## hexagonal CdCuP (P6<sub>3</sub>/mmc, #194)
DFT-PBEsol results
volumetric mass density: 6.937 g/cm³
mean NN distance: 2.480 angstrom
a-axis lattice constant: 3.904 angstrom
c lattice constant: 7.507 angstrom
average distance from the Cd site to its 12 nearest neighbors: 2.933 angstrom

## BeTe (F-43m), -1.6% biaxial strain in the (001) plane
DFT-PBEsol results
volumetric mass density: 5.249 g/cm³
mean NN distance: 2.413 angstrom
minimum first-shell coordination distance d<sub>min</sub> of Te: 2.413 angstrom
maximum distance from Te to its first-shell neighbors: 2.413 angstrom
out-of-plane strain normal to (001): 1.267 %
experiment: unstrained BeTe (zincblende, F-43m): density 5.09 g/cm³ (calculated (X-ray) density)

## tetragonal Al<sub>3</sub>In (I4/mmm, #139)
DFT-r2SCAN results
volumetric mass density: 4.412 g/cm³
mean NN distance: 2.934 angstrom
a-axis lattice constant: 4.149 angstrom
c lattice constant: 8.560 angstrom
average bond length from In to its 12 closest atoms: 2.965 angstrom
average bond length from Al to its 12 closest atoms: 2.965 angstrom

## trigonal Pb<sub>2</sub>HgTe<sub>3</sub> (P-3m1, #164)
DFT-PBEsol results
volumetric mass density: 8.841 g/cm³
mean NN distance: 3.127 angstrom
a-axis lattice constant: 4.468 angstrom
c lattice constant: 10.84 angstrom
average distance from the Hg site to its 6 nearest neighbors: 3.056 angstrom

## Hf3SiN4 (Pm-3m)
DFT-PBEsol results
volumetric mass density: 11.39 g/cm³
mean NN distance: 2.244 angstrom
a-axis lattice constant: 4.487 angstrom
average distance from the Si site to its 6 nearest neighbors: 2.244 angstrom

## cubic Cu (Fm-3m, #225)
DFT-PBEsol results
volumetric mass density: 9.320 g/cm³
mean NN distance: 2.520 angstrom
a-axis lattice constant: 3.564 angstrom
average distance from the Cu site to its 12 nearest neighbors: 2.520 angstrom
experiment: density 8.93 g/cm³ (fcc), a = 3.615 Å (fcc)

## rhombohedral KScO<sub>2</sub> (R-3m, #166)
DFT-PBEsol results
volumetric mass density: 3.568 g/cm³
mean NN distance: 2.281 angstrom
a-axis lattice constant: 3.206 angstrom
c lattice constant: 18.20 angstrom
average distance from the K site to its 6 nearest neighbors: 2.688 angstrom
experiment: density 3.46 g/cm³ (α-NaFeO2 type, powder), a = 3.22, c = 18.3 Å (α-NaFeO2 type, powder)

## trigonal Al<sub>3</sub>P<sub>2</sub>N (P3m1, #156)
DFT-PBEsol results
volumetric mass density: 2.579 g/cm³
mean NN distance: 2.131 angstrom
a-axis lattice constant: 3.604 angstrom
c lattice constant: 8.978 angstrom
average distance from the N site to its 4 nearest neighbors: 2.078 angstrom